{"compound": "LaSnSe(100)", "space_group": "P4/nmm", "system": "16.7-Å-thick slab", "method": "DFT (r2SCAN)", "mean nearest-neighbour distance [angstrom]": 2.948, "vertical distance between the film's topmost and bottommost nuclei [angstrom]": 15.04, "shortest interatomic distance [angstrom]": 2.807}